r²SCAN+rVV10 gives the reaction CH3* → CH3(g) (desorption of a radical) at a surface Si atom at a step's edge on otherwise H-covered 4H-SiC(000-1) with bilayer steps (a neighbouring Si bears H, 2.62 nm² cell) a length of the Si-C bond before it breaks of 1.89 Å.